{"formula": "CrMn3Pd12", "sg": "P4/mmm", "xc": "r2SCAN", "remark": "metallic, and in good metals electrons carry most of the heat", "bulk over shear modulus": 2.96, "longitudinal sound speed [km/s]": 4.75, "transverse sound speed [km/s]": 2.29, "mean sound speed [km/s]": 2.58, "Debye temperature [K]": 312, "minimum lattice thermal conductivity [W/(m K)]": 0.86}
{"formula": "Rb3BaMg2Cl9", "sg": "P-3m1, no. 164", "xc": "HSE06", "theoretical least direct gap [eV]": 6.01, "theoretical band gap with spin-orbit coupling [eV]": 5.93}
{"formula": "Rb4ScPu3Se8", "sg": "R-3m", "xc": "r2SCAN+rVV10 shifted to the HSE06 gap", "refractive index at long wavelengths": 2.30, "electronic permittivity": 5.27, "refractive index at 589 nm": 2.63, "birefringence at long wavelengths": 0.231, "birefringence at 589 nm": 0.540, "onset of direct absorption at 1 per μm [eV]": 2.13}
{"formula": "chalcopyrite MgSnP2", "xc": "r2SCAN", "bulk over shear modulus": 2.13, "longitudinal sound speed [km/s]": 5.48, "transverse sound speed [km/s]": 2.94, "mean sound speed [km/s]": 3.29, "Debye temperature [K]": 334, "minimum lattice thermal conductivity [W/(m K)]": 0.74}
{"formula": "BaGdCuTeSe2", "sg": "Cmcm, no. 63", "xc": "r2SCAN+rVV10", "theoretical band gap [eV]": 1.05}
{"formula": "AsSCl", "sg": "P21/c", "xc": "r2SCAN+rVV10", "electron density of states mass [m_e]": 0.90, "effective density of conduction states at 300 K [per cm³]": 2.2e+19, "distance to the next conduction band [eV]": 0.02, "hole mass [m_e]": 1.7, "hole density of states mass [m_e]": 2.8, "effective density of valence states at 300 K [per cm³]": 1.2e+20}
{"formula": "C23H15NO", "sg": "P-1", "xc": "r2SCAN+rVV10", "nearest neighbours (C–H) [Å]": 1.08, "nearest neighbours (C–O) [Å]": 1.24, "nearest neighbours (C–N) [Å]": 1.31, "nearest neighbours (C–C) [Å]": 1.33}
{"formula": "RbCuH2F8", "sg": "C2/m, no. 12", "xc": "r2SCAN", "electrons per atom (filled shells, F 2p)": 5.5, "band centre from the valence band top (filled shells, F 2p) [eV]": -1.55}
{"formula": "V5W3O20", "sg": "P-1, no. 2", "xc": "r2SCAN+U", "net spin moment (with spin-orbit coupling) [μB per formula unit]": 3.00}
{"formula": "Sc2FeCu", "sg": "P4/mmm, no. 123", "xc": "r2SCAN", "mean Bader charge (Sc) [e]": 1.41, "mean Bader charge (Fe) [e]": -1.44, "mean Bader charge (Cu) [e]": -1.37}
{"formula": "Am4NiCu3", "sg": "Pm", "xc": "r2SCAN", "nearest neighbours (Cu–Cu) [Å]": 2.45, "nearest neighbours (Ni–Cu) [Å]": 2.46, "nearest neighbours (Am–Cu) [Å]": 2.95, "nearest neighbours (Am–Ni) [Å]": 2.97}
{"formula": "La3YSb2", "sg": "Immm, no. 71", "xc": "r2SCAN+rVV10", "nearest neighbours (La–Y) [Å]": 3.27, "nearest neighbours (Y–Sb) [Å]": 3.29, "nearest neighbours (La–Sb) [Å]": 3.35}
{"formula": "CuMnRuO6", "sg": "C2/c, no. 15", "xc": "r2SCAN+U", "electrons per atom (filled shells, O 2p)": 4.8, "band centre from the Fermi level (filled shells, O 2p) [eV]": -3.62}
{"formula": "(NH4)2CrCl5·H2O", "sg": "Pnma, no. 62", "xc": "r2SCAN+U+rVV10", "electrons per atom (filled shells, N 2p)": 4.2, "band centre from the valence band top (filled shells, N 2p) [eV]": -7.41, "electrons per atom (filled shells, H 1s)": 0.4, "band centre from the valence band top (filled shells, H 1s) [eV]": -7.45, "electrons per atom (filled shells, Cr 3d)": 4.2, "band centre from the valence band top (filled shells, Cr 3d) [eV]": -1.88}
{"formula": "PdPtCu2", "sg": "R3m, no. 160", "xc": "r2SCAN", "states at the Fermi level per eV per atom of its element (Pd 4d)": 0.60, "states at the Fermi level per eV per atom of its element (Pt 5d)": 0.46, "states at the Fermi level per eV per atom of its element (Cu 3d)": 0.11}
{"formula": "CoPuBr6", "sg": "C2/m, no. 12", "xc": "r2SCAN+U+rVV10", "nearest neighbours (Co–Br) [Å]": 2.60, "nearest neighbours (Pu–Br) [Å]": 2.75}
{"formula": "Ca2Rh4InSb3", "sg": "P-4m2, no. 115", "case": "121Sb Mössbauer resonance", "xc": "r2SCAN", "mean isomer shift against InSb [mm/s]": 1.93}
{"formula": "CuAuS4", "sg": "P2/c, no. 13", "xc": "r2SCAN shifted to the HSE06 gap", "refractive index at long wavelengths": 3.92, "electronic permittivity": 15.4, "refractive index at 589 nm": 3.08, "birefringence at long wavelengths": 1.052, "birefringence at 589 nm": 0.935, "onset of direct absorption at 1 per μm [eV]": 1.12}
{"formula": "syngenite (K2Ca(SO4)2·H2O)", "xc": "r2SCAN", "electron density of states mass [m_e]": 0.55, "effective density of conduction states at 300 K [per cm³]": 1e+19, "distance to the next conduction band [eV]": 1.49, "hole mass [m_e]": 26, "hole density of states mass [m_e]": 14, "effective density of valence states at 300 K [per cm³]": 1.4e+21}
{"formula": "Sr3In3Sn8", "sg": "Immm", "xc": "r2SCAN", "absorption of a small sphere in water (400 to 700 nm) [μm²/μm³]": 12, "absorption of a small sphere in water (700 to 1350 nm) [μm²/μm³]": 3.3}
{"formula": "C12H15ClN4O3", "sg": "P-1, no. 2", "xc": "r2SCAN+rVV10", "electrons per atom (filled shells, N 2p)": 3.6, "band centre from the valence band top (filled shells, N 2p) [eV]": -5.82, "electrons per atom (filled shells, Cl 3p)": 5.7, "band centre from the valence band top (filled shells, Cl 3p) [eV]": -0.95}
{"formula": "Mn4(C2O4)(PO4)2·2H2O", "sg": "P21/c, no. 14", "xc": "r2SCAN+U+rVV10", "gap slope with pressure [meV/GPa]": -78.1, "theoretical gap slope with log volume [eV]": 5.21, "theoretical least direct gap slope with log volume [eV]": 5.25, "log moment slope with log volume": 0.06, "hydrostatic bulk modulus [GPa]": 66.8}
{"formula": "Ca2AcNbN4", "sg": "Pmn21, no. 31", "xc": "r2SCAN shifted to the HSE06 gap", "refractive index at long wavelengths": 2.34, "electronic permittivity": 5.49, "refractive index at 589 nm": 2.46, "birefringence at long wavelengths": 0.033, "birefringence at 589 nm": 0.043, "Abbe number": 15}
{"formula": "SrAg2TeO6", "sg": "P21/c", "xc": "HSE06", "sizes of the largest moments within atomic spheres (Ag) [μB]": 0.43, "sizes of the largest moments within atomic spheres (O) [μB]": 0.16}
{"formula": "Cs2CuHgBr5", "sg": "Cmc21, no. 36", "xc": "r2SCAN+rVV10", "electrons per atom (filled shells, Br 4p)": 5.6, "band centre from the valence band top (filled shells, Br 4p) [eV]": -2.98}
{"formula": "C14H21NO3Si", "sg": "P-1", "xc": "r2SCAN+rVV10 shifted to the HSE06 gap", "onset of direct absorption at 1 per μm [eV]": 3.44, "theoretical onset above band gap [eV]": 0.12, "onset of direct absorption at 10 per μm [eV]": 3.72, "direct absorption at 589 nm [per μm]": 0.00, "efficiency of an ideal solar cell 0.5 μm thick by direct absorption [%]": 1.5}
{"formula": "KTlCu2F6", "sg": "I422, no. 97", "xc": "r2SCAN+U", "energy above hull [meV/atom]": 2, "density [g/cm³]": 5.81, "formation energy with spin-orbit coupling [eV/atom]": -2.155}
{"formula": "La8Ga2Al", "sg": "C2/m, no. 12", "xc": "r2SCAN", "electrons per atom (filled shells, La 5d)": 2.3, "band centre from the Fermi level (filled shells, La 5d) [eV]": -1.09, "electrons per atom (filled shells, La 4f)": 0.1, "band centre from the Fermi level (filled shells, La 4f) [eV]": -0.76, "electrons per atom (filled shells, Ga 4s)": 1.2, "band centre from the Fermi level (filled shells, Ga 4s) [eV]": -5.78}
{"formula": "KPbPuBr6", "sg": "P42nm, no. 102", "xc": "r2SCAN+U", "energy of formation [eV per atom]": -1.67}
{"formula": "Ba3GaS4Br", "sg": "Pnma, no. 62", "xc": "r2SCAN+SOC", "valence spin splitting [meV]": 0.00, "valence spin splitting coefficient α [eV Å]": 0.00, "conduction spin splitting [meV]": 0.00, "conduction spin splitting coefficient α [eV Å]": 0.00}
{"formula": "K4HgP2", "sg": "R-3m, no. 166", "xc": "r2SCAN+rVV10 shifted to the HSE06 gap", "refractive index at long wavelengths": 2.28, "electronic permittivity": 5.19, "refractive index at 589 nm": 2.74, "birefringence at long wavelengths": 0.702, "birefringence at 589 nm": 1.254, "onset of direct absorption at 1 per μm [eV]": 2.28}
{"formula": "Ba8PdGa2", "sg": "C2/m, no. 12", "xc": "r2SCAN", "electrons per atom (filled shells, Ga 4p)": 3.5, "band centre from the Fermi level (filled shells, Ga 4p) [eV]": -0.76}